Calculated properties

We ran a learned potential, on slabs that it relaxed and DFT didn't on triclinic KNb13O33 (P1) and found that its area-weighted surface energy of the Wulff shape (MLIP-relaxed slabs, no DFT relaxation) is 1.09 J/m², its area fraction of the dominant facet family in the Wulff shape (MLIP-relaxed slabs, no DFT relaxation) is 21 %, its Wulff shape flatness (MLIP-relaxed slabs, no DFT relaxation) is 1.13, its Wulff shape elongation (MLIP-relaxed slabs, no DFT relaxation) is 1.08 and its Wulff shape sphericity (MLIP-relaxed slabs, no DFT relaxation) is 0.88.
When rhombohedral TlCuZn7Be7S16 (R3m) is calculated with DFT (r2SCAN), the shear modulus μ is 42 GPa and the elastic modulus is 108 GPa.
When Y7Ir6 (I4/mmm) is calculated with DFT (r2SCAN), the density ρ is 10.64 g/cc, the energy relative to competing phases is 40 meV/atom, the E_coh per atom is 6.33 eV per atom and the N(E_F) is 0.40 per eV per atom.
We ran DFT (r2SCAN) on trigonal CaLu3BiSi3O13 (P-3) and found that its magnetization M is 0.00 μB per atom.
When rhombohedral LuAl3C3 (R3m) is calculated with hybrid DFT (HSE06), the theoretical band gap E_g is 0.83 eV.
We ran DFT (PBEsol) on cubic W3Ir2ZnC (Fd-3m) and found that its density ρ is 18.09 g/cc, its energy relative to competing phases is 235 meV/atom and its N(E_F) is 0.78 per eV per atom.
We ran PBE0 on orthorhombic KBaVO4 (Pnma) and found that its ΔH_f is -2.75 eV per atom.
When trigonal Ag15Co15Pt2InSbO38 (P3) is calculated with r2SCAN+U+rVV10, the magnetization M is 0.00 μB per atom.
When Mg5Bi2Te2 (P42/nmc) is calculated with hybrid DFT (HSE06), the theoretical E_g (direct) is 1.23 eV and the theoretical SOC-corrected band gap is 0.85 eV.
We ran r2SCAN+rVV10 on monoclinic K12Cd6Te11 (Cm) and found that its magnetization M is 0.00 μB per atom.
When tetragonal Cu24PaAs7S32 (P-42m) is calculated with r2SCANh, the density ρ is 4.67 g/cc and the energy relative to competing phases is 24 meV/atom.
When the rhombohedral Nb3ReOs (11-26) surface (R-3m) is calculated with DFT (r2SCAN), the workfunction is 3.87 eV.
We ran DFT (r2SCAN) on monoclinic Pm4NiO7 (C2/m) and found that its ΔH_f is -3.25 eV per atom.
We ran DFT (r2SCAN) on monoclinic Zr2Ni2Cu5 (C2/m) and found that its shear modulus μ is 67 GPa and its elastic modulus is 176 GPa.
We ran G₀W₀@r2SCAN (with r2SCAN's spin-orbit coupling added) on cubic TiSnF6 (Fm-3m) and found that its theoretical lowest direct G₀W₀ quasiparticle gap including SOC is 5.66 eV and its theoretical ΔE_g (direct minus fundamental, SOC-corrected G0W0) is 0.00 eV.
When Lu2TiO5 (Cmcm) is calculated with hybrid DFT (HSE06), the theoretical band gap E_g is 4.87 eV.